Simulation summary

Zn2GeO4 [Imma] by r2SCAN meta-GGA -> lowest zone-center optical phonon frequency (negative if imaginary) 93.58 1/cm
LaC3O6H3 [R3m], on the lattice of LuC3O6H3 by DFT (PBEsol) -> lowest zone-center optical phonon frequency (negative if imaginary) -83.42 1/cm, mean clamped-ion dielectric constant 3.344, long-wavelength refractive index n∞ averaged over polarisation directions 1.829, birefringence (ne − no) -0.004
BaHfBi2 [R-3m], +2% biaxial strain in the (0001) plane, other dimensions held by HSE06 hybrid DFT -> lowest zone-center optical phonon frequency (negative if imaginary) 64.92 1/cm
GeSi2 [Imma], at 6 GPa by r2SCAN meta-GGA -> lowest zone-center optical phonon frequency (negative if imaginary) 99.62 1/cm, mean phonon thermal conductivity κph at a temperature of 300 K 57.83 W/(m K), directionally averaged lattice thermal conductivity at 300 K without isotope scattering 65.13 W/(m K)
Zr2CB [P4mm] by SevenNet-l3i5 (machine-learned potential) -> lowest zone-center optical phonon frequency (negative if imaginary) 74.21 1/cm
Cu3PTe4 [P-43m] by PET-MAD-S 1.6 (machine-learned potential) -> lowest zone-center optical phonon frequency (negative if imaginary) 62.72 1/cm
LaMnCo2 [R-3m] by r2SCAN meta-GGA -> lowest zone-center optical phonon frequency (negative if imaginary) -119.2 1/cm
Au4BP [P4/mmm] by DFT (PBEsol) -> lowest zone-center optical phonon frequency (negative if imaginary) -54.01 1/cm
Ca3PbF8 [Pm-3m] by DFT (PBEsol) -> lowest zone-center optical phonon frequency (negative if imaginary) 102.3 1/cm, mean clamped-ion dielectric constant 2.610, long-wavelength refractive index n∞ averaged over polarisation directions 1.616, birefringence (ne − no) 0.000
PbFeO3 [Pm-3m] by HSE06 hybrid DFT -> lowest zone-center optical phonon frequency (negative if imaginary) 24.45 1/cm
ZnIn2SeS3 [Cm] by r2SCAN meta-GGA -> lowest zone-center optical phonon frequency (negative if imaginary) 74.08 1/cm, mean clamped-ion dielectric constant 5.805, long-wavelength refractive index n∞ averaged over polarisation directions 2.409
Au3BiSe4 [C2/m] by PET-OMAD-S (machine-learned potential) -> lowest zone-center optical phonon frequency (negative if imaginary) -89.33 1/cm
ZrAgGa2 [P4/mmm] by BEEF-vdW -> lowest zone-center optical phonon frequency (negative if imaginary) 96.37 1/cm
Gd3CuO6 [P-1] by DFT (PBEsol) -> lowest zone-center optical phonon frequency (negative if imaginary) 69.63 1/cm
RbInPH [P63mc] by PET-OMAD-S+D3(BJ) (machine-learned potential) -> lowest zone-center optical phonon frequency (negative if imaginary) 51.59 1/cm
KCoO2 [P4/nmm] by PET-OMat-S (machine-learned potential) (remark: not the ground state) -> lowest zone-center optical phonon frequency (negative if imaginary) 110.9 1/cm